Calculated properties

compound & symmetry & system & theory & remark & result \\
\hline
non-crystalline In$_2$O$_3$ & - & O atom (bonded to 4 In; to 3 In without the defect; 3.08 Å from the defect) at interstitial H (charge -1; as a hydroxyl; nearest metals In at 2.3 Å, In at 2.6 Å, In at 2.7 Å, In at 2.8 Å and In at 3.0 Å) & r²SCAN & such values missed their lab check; a learned potential made the glass; it may ionize in a larger cell; metals trap two of the electrons, and in HSE06 such forms are almost never as stable as charge +1; includes a lasting rearrangement of the glass & ¹⁷O NMR quadrupolar coupling parameter C_Q 3.77 MHz; asymmetry parameter η of the electric field gradient tensor 0.87 \\
SiCl$_2$ on α-cristobalite SiO$_2$(101) with 2.4 trimethylsiloxy and 2.4 OH groups per nm² & - & adsorbed without dissociation, 0.61/nm² & ωB97M-V//r2SCAN+rVV10 & not checked against measurements; distant slab atoms move, so it may depend on the cell's size; one of several forms of this termination; at best metastable, as a reacted form is lower in r2SCAN+rVV10 & adsorbate binding energy E$_b$ (more negative = stronger binding) -0.78 eV \\
gas-phase reaction SiH3(OiPr) → SiH2 + iPrOH & - & - & ωB97M-V//PBE0-D3(BJ) & not checked against measurements & enthalpy of activation at 298 K (one step) 312.8 kJ/mol; Δ‡G (one step, 298 K, 1 bar) 314 kJ/mol; Δ‡G (one step, 500 K, 1 bar) 314 kJ/mol; Δ‡G (one step, 700 K, 1 bar) 314 kJ/mol \\
the aqueous cleavage of the Hf-N bond of Hf(NH2)3-NHHf(NH2)3 (a cluster model of a nitrogen-rich nitride of Hf) by HCl & - & 3 further explicit waters, etchant at 1 mol/L, its parts already together, a path on which the metal first binds the new group & ωB97M-V/C-PCM//B3LYP-D4 & this method missed its lab check; the change with temperature is unreliable; rough, as its top isn't a saddle; the metal has fewer neighbors than in many solids, so may react far more easily than its film; the metal may hold too few waters; ωB97M-V's barriers on metals are below measured ones; forms with a further bridge, which can be much lower, were left out & log10 of the pseudo-first-order Eyring rate constant per bond in s⁻¹ at 80 °C and 1 mol/L preassociated etchant 3.2 \\
the gas-phase dissociation RhCl2Br⁻ → RhClBr + Cl⁻ & - & - & ωB97M-V//ωB97X-D3(BJ) & not checked against measurements; a ground state's spin is unsure & energy change on dissociation at 0 K 2.67 eV \\
Ta & #229 & Ta-vacancy-assisted migration of Ta-site W, path: the lowest for long-range travel & r²SCAN & - & E$_m$ 1.57 eV \\
amorphous Si$_3$N$_4$ surface with 4.3 NH$_2$ nm⁻² and 4.3 NH nm⁻² & - & H2 adsorbed on a full inhibitor layer of acetylacetone (enol) (bound by Hacac + NH2* → C5H7O2* + NH3; 3.4 per nm²), 1.16 nm² slab cell, gas phase at 10 Pa & transition-state theory on ωB97M-V//r2SCAN+rVV10 & r2SCAN+rVV10 missed its lab check on layers' densities and losses; one patch of a glass that a learned potential made; the slab has a lower form & log10 of the equilibrium site occupancy (fraction of sites) by the intact molecule at 250 °C, neglecting reactions -7.6 \\
gas-phase ion-pair formation e⁻ + Si(tBu)F2 → SiF2⁻ + tBu⁺ + e⁻ & - & - & ωB97M-V//ωB97X-D3(BJ) & not checked against measurements & reaction threshold energy from thermochemistry at 0 K 7.65 eV \\
bare (100) face of W & - & one impact of a neutral 15 eV He atom, incident along the normal, on a line that passes 1.65 Å from W at the top and 1.80 Å from W at the top, slab at 0 K, at the moment of the greatest force on the projectile & RPBE on r2SCAN geometries & not checked against measurements; one trajectory, not a mean & P.E. w.r.t. the resting slab and a non-interacting projectile 14.57 eV \\
Al & - & substitutional Cu dopant & r²SCAN & the same calculation in PBEsol missed its lab check & Ω$_{rel}$ -5.5 Å³; biaxial strain coefficient of the formation energy, (111) plane, tensile strain positive 37 meV/%; ∂E$_{form}$/∂ε for [100] uniaxial loading with free lateral relaxation, tensile strain positive 11 meV/% \\
bare Cu(111) slab & - & reaction [C4H9O3P]H* + RuO4 → [C4H9O3P]ORuO2(OH)* at a full inhibitor layer of butylphosphonic acid (bound by BuPO3H2 → PC4H10O3* + ½ H2; 5.4 per nm²), simulation cell cross-section 1.48 nm² & rev-vdW-DF2//r2SCAN+rVV10 & not checked against measurements; the adsorbed precursor is ionized, so this holds only at about one per cell & surface reaction barrier starting from the adsorbed state 1.05 eV \\
bare Cu(111) against SiOCH (modelled by methylated amorphous SiO$_2$ with 2.8 Si-CH$_3$ and 1.4 OH per nm²) & - & initial uptake of bis(ethylcyclopentadienyl)ruthenium after the inhibitor CF3COOH (100 Pa; a layer with a one-molecule gap in each cell wherever it stays), partial pressure of the precursor: 10 Pa & transition-state theory on optB88-vdW//r2SCAN+rVV10 (no better than guessing on published processes) & r2SCAN+rVV10 missed its lab check on sticking probabilities; first steps on ideal surfaces, not a film's selectivity; one patch of a glass that a learned potential made; the slab may have a lower form; this approach missed its lab check on selectivity; uptake on Cu(111) is rough; uptake on SiOCH may be too high & orders of magnitude by which uptake on Cu(111) is faster than on SiOCH at 250 °C 8.4; orders of magnitude by which uptake on Cu(111) is faster than on SiOCH at 350 °C 6.3 \\
bare Ru(0001) slab & - & reaction CoCp(CO)2 → Co(C5H5)(CO)* + CO* (CoCp(CO)2 = dicarbonyl(cyclopentadienyl)cobalt) at a full inhibitor layer of acetylacetone (enol) (bound by Hacac → C5H7O2* + ½ H2; 2.5 per nm²), less one molecule per cell,, 1.57 nm² slab cell, gas phase at 10 Pa & transition-state theory on rev-vdW-DF2//r2SCAN+rVV10 & not checked against measurements; from a constrained structure, not a true saddle; its electronic state is in doubt; with estimated vibrations & log10 of the rate constant of the reverse reaction in s⁻¹ at 250 °C 9.2 \\
NbNiTe5 & Cmcm & r2SCAN structure, axes a < b < c & r2SCAN + Boltzmann transport with a constant mean free path & this method missed its lab check; without dispersion, so weakly bound layers or chains may lie too far apart; a component's sign depends on the scattering that is assumed; so anisotropic that a polycrystal's value can lie far from the mean & ordinary R$_H$ (B ∥ a, B → 0, 295 K) -36.2 ×10⁻¹⁰ m³/C; ordinary low-field Hall coefficient R$_H$ for B ∥ b at 295 K (negative for electrons) 3.85 ×10⁻¹⁰ m³/C; ordinary weak-field Hall coefficient at 295 K with the field along the c axis (negative for electron-like carriers) 5.12 ×10⁻¹⁰ m³/C; directionally averaged low-field Hall coefficient R$_0$ at T = 295 K -9.08 ×10⁻¹⁰ m³/C \\
TiSi$_2$ & #70 & sulfur trapped by the silicon vacancy, 5 Ti and 7 Si around the sulfur atom & r²SCAN & rough, from a coarse k-mesh & Ω$_{rel}$ -0.8 Å³ \\
bond cleavage in gaseous GaH$_2$Br⁻ yielding GaHBr⁻ and a neutral H atom & - & - & ωB97M-V//ωB97X-D3(BJ) & not checked against measurements & energy change on dissociation at 0 K 1.98 eV \\
Sb substitutional at the Ga site of freestanding single-layer GaTe & - & - & r2SCAN+rVV10 & such values missed their lab check & (2+/1+) CTL above the VBM -0.24 eV; (2+/1+) CTL below the CBM 2.09 eV; (+2/+1) transition level referenced to vacuum -5.78 eV; (1+/0) CTL above the VBM 0.41 eV; (1+/0) CTL below the CBM 1.44 eV; (+1/0) transition level referenced to vacuum -5.13 eV \\
Al$_3$Ni & #62 & migration of a lattice Al atom into a neighboring V_Al site, Al(4c) → Al(8d) jump, distance 2.78 Å, vector (0.16, 0.19, 0.45) in fractional coordinates & RPBE + a wind-force scattering model & the same calculation in r2SCAN missed its lab check; its sign is often wrong in transition metals & wind effective charge–resistivity product K for current along the hop direction (negative if the atom is pushed with the electrons) -134 uOhm cm \\
Sr-doped m-HfO$_2$ (P21/c), 6.25 cat% Sr, with 3.12% compensating O vacancies & - & Hf$_{30}$Sr$_2$O$_{62}$ SQS supercell, one configuration, matched to the polar phase's (111) plane at +2% biaxial strain, own lowest-energy orientation & r2SCAN+rVV10 & - & volumetric mass density 9.981 g/cm^3; effective polar optical phonon frequency 321 cm⁻¹ \\
dissociation of adsorbed SiOCH$_3$ into adsorbed CH$_3$O and an adsorbed Si atom on Si-terminated NbSi$_2$(10-12) & - & - & harmonic transition-state theory on optB88-vdW//rev-vdW-DF2 & the same calculation in rev-vdW-DF2 missed its lab check on barriers & log10 of the rate constant of the forward reaction in s⁻¹ at 200 °C 2.7; log10 of the rate constant of the forward reaction in s⁻¹ at 300 °C 4.3; log10 of the rate constant of the forward reaction in s⁻¹ at 400 °C 5.4; lg(k$_{rev}$/s⁻¹) at 300 °C, site-normalised, unit coverages 3.5 \\
removal of one iodine atom from an isolated AlH$_2$I molecule to leave AlH$_2$ & - & - & PBE0-D3(BJ)//ωB97X-D3(BJ) & not checked against measurements & bond dissociation energy at 0 K 3.56 eV \\
gas-phase dissociative ionization e⁻ + Nb(O)Me2 → NbMe2 + O⁺ + 2 e⁻ & - & - & PBE0-D3(BJ)//ωB97X-D3(BJ) & not checked against measurements & reaction threshold energy from thermochemistry at 0 K 21.36 eV \\
gas-phase reaction Al(C2H5)2(EtCp) → Al(C2H5)2(CH3) + cyclo[C(CH2)CHCHCHCH] & - & - & r2SCAN-D4//PBE0-D3(BJ) & not checked against measurements & ΔH$_{rxn}$ at 298 K 159.5 kJ/mol \\
gas-phase dissociation Zn(CH2SiMe3)Cl⁺ → Zn(CH2SiMe3)⁺ + Cl & - & - & ωB97M-V//ωB97X-D3(BJ) & not checked against measurements & energy change on dissociation at 0 K 2.45 eV \\
gas-phase DEA reaction AsHCl$_2$ + e⁻ → AsHCl + Cl⁻ & - & - & r2SCAN-D4//ωB97X-D3(BJ) & not checked against measurements & reaction threshold energy from thermochemistry at 0 K -0.41 eV \\
a-InGaZnO (In:Ga:Zn = 2:2:1) & - & O atom (neighbours In at 2.12 Å (which has 5 O), In at 2.15 Å (5 O), In at 2.27 Å (6 O), In at 2.40 Å (5 O); 2.55 Å from the defect) at interstitial H (charge -1; as H on metal; nearest metals In at 1.9 Å, In at 2.0 Å, In at 2.8 Å, In at 3.1 Å and In at 3.4 Å) & HSE06 ΔSCF on r2SCAN geometries & not checked against measurements; a learned potential made the glass; usually not the lowest form at this charge; without the cell's charged background, about 0.2 eV higher per unit of positive charge & O 1s core-level shift (CLS) from the mean O binding energy in the pristine film -0.89 eV \\
gaseous ZrCl4(thf) & - & name: tetrachloro(tetrahydrofuran)zirconium & r2SCAN-D4//ωB97X-D3(BJ) & not checked against measurements & IP_vert 9.85 eV; adiabatic ionization energy 9.40 eV; electron affinity (vertical) 0.60 eV; electron affinity E(optimized neutral) − E(optimized anion) 1.02 eV; anion vertical electron detachment energy (VEDE) 1.35 eV \\
rock-salt TiN & Fm-3m & Ag migration by the vacancy mechanism, path: the lowest for long-range travel, on Ti's site, paired with a vacancy of Ti & PBEsol & a rival form or path lies close; not checked against measurements & lowest principal value of the elastic dipole difference, saddle point minus orientation-averaged ground state (positive = expansive) 1.4 eV; middle eigenvalue of ΔP = P$_{saddle}$ − ⟨P$_{ground}$ state⟩, with ⟨ ⟩ the average over orientations (positive for lattice expansion) 8.2 eV; highest principal value of the activation elastic dipole tensor (saddle point minus orientation-averaged ground state, positive for expansion) 21.1 eV \\
β-Ga2O3 & C2/m & As on O's site, charge +2, spin 1/2, on the O site with 3 Ga at a mean 1.91 Å, about C1 symmetry, nucleus: Ga with 4 O at 1.82 to 1.89 Å, 3.06 Å from the atom with the most spin & HSE06 & this charge is never the stable one; the isotropic part lacks core polarization & smallest-magnitude principal value of the ⁶⁹Ga hyperfine tensor -21.3 MHz; middle principal value of A(⁶⁹Ga) by magnitude -23.3 MHz; ⁶⁹Ga principal hyperfine coupling constant (largest in magnitude) -23.7 MHz \\
amorphous indium gallium zinc oxide (In:Ga:Zn = 10:1:1 in atomic ratio) with interstitial oxygen & - & charge state -1, O–In bond lengths 2.28, 2.36 and 2.47 Å & r²SCAN & a learned potential made the glass; a lower form of another sort isn't counted & atoms-in-molecules (AIM) charge on that oxygen atom -0.82 e \\
an extra Al atom in amorphous Ru72B28 & - & relaxed from the largest voids, mean over sites & PBEsol on r2SCAN geometries & not checked against measurements; a learned potential made the glass & dissolution energy relative to bulk Al -0.28 eV \\
Ag & #225 & atomic sulfur adsorbed on the (111) surface, surface: vicinal (332) (unreconstructed), step: B (close-packed, triangular microfacet), terrace width: 13.2 Å, coverage: 1 S/8.6 Å of step, site: mid-terrace fcc hollow, coordination: 3 Ag_terrace & PBEsol & converged only to about 0.04 eV & change in work function (Φ − Φ$_{clean}$) 0.26 eV \\